Simulation summary

famatinite Cu₃SbS₄ (I4̄2m), Te substituting for Sb, 1 out of 4 by hybrid DFT (HSE06) => density of states within about 0.4 eV of the Fermi level 0.089 states/eV per atom
Mg₂₅Mn₂Se₂₇ (R3m), far configuration by HLE16 => net spin moment of the cell 10 μB, largest spin moment on one atom 4.577 μB
InGa4AlP4Sb2 (Cm) by hybrid DFT (HSE06) => computed band gap 0.6 eV
Hf5Pd3 (P4/mmm), (110) surface, 4.6 Å film by r2SCAN+SOC (remark: doubtful: it includes the strain energy of another functional's geometry) => surface energy 1.8 J/m²
EuRu₂As₂, (101) slab, approx. thickness 8 Å, Si instead of the outermost As by DFT-PBEsol => magnetic moment 1.4 μB per atom
Ta₂WO₆(001) surface (P4₂/mnm), d_slab = 12.7 Å by DFT-PBEsol => surface energy 2.0 J/m²
δ′-Ti₂N (I4₁/amd), Zr substituting for Ti, 1 out of 20 by DFT (r2SCAN) => density of states within about 0.4 eV of the Fermi level 0.459 states/eV per atom
TiS (P63/mmc), In substituting for Ti, 1 in 18 by DFT (LDA) (remark: doubtful: it includes the strain energy of another functional's geometry) => substitution energy 4.7 eV